First-principles data

formula & symmetry & case & theory & remark & result \\
\hline
HoOH & #216 & - & PBE0 & - & net magnetic moment μ 1.33 Bohr magnetons per atom \\
Cr$_2$As & #225 & - & r2SCAN & not the ground state & net magnetic moment μ 2.29 Bohr magnetons per atom \\
Mn$_2$FeGe & #216 & - & PBEsol & doubtful & D$_{calc}$ 8.844 g/cc; average nearest-neighbour interatomic distance 2.440 Å; a-axis lattice constant 5.636 Å; average nearest-neighbor distance around Fe (CN = 8) 2.440 Å \\
CrVO4-type indium orthovanadate & - & - & HSE06 & - & theoretical E$_g$ 4.66 eV \\
1T-tantalum(IV) selenide & - & - & HSE06+D3(BJ) & doubtful: it includes the strain energy of another functional's geometry & formation energy from the elements -0.87 eV/atom \\
ordered ZrMo$_{0.5}$W$_{0.5}$Se$_4$ & #6 & periodic 2/2 multilayer & rVV10 & - & N(E) within ~0.4 eV of E$_F$ 0.604 states/eV per atom \\
ordered Mg$_2$Zn$_{0.5}$Hg$_{0.5}$As$_2$ & #156 & periodic 2/2 multilayer & r2SCAN & - & median of the energy distribution of optical transitions 3.562 eV \\
PdPtIn$_3$Ga & #67 & periodic 1/1 multilayer & r2SCAN & doubtful & N(E) within ~0.4 eV of E$_F$ 0.333 states/eV per atom \\
Ba3STeSe & P2/c & 2 + 2 superlattice & SOGGA11-X & - & theoretical E$_g$ 4.04 eV \\
ZnCd$_5$S$_2$Te$_4$ & #156 & - & r2SCAN & - & directionally averaged hole effective mass (harmonic mean) 0.298 m0 \\
ZrRu2SiGe & Pmmn & 2 + 2 superlattice & r2SCAN & doubtful: the k-mesh, or the interpolation on it, may be too coarse & N(E) within ~0.4 eV of E$_F$ 0.412 states/eV per atom \\
Cu3In & P63/mmc & - & PBEsol+D3 & doubtful: it includes the strain energy of another functional's geometry & formation energy from the elements -0.02 eV/atom \\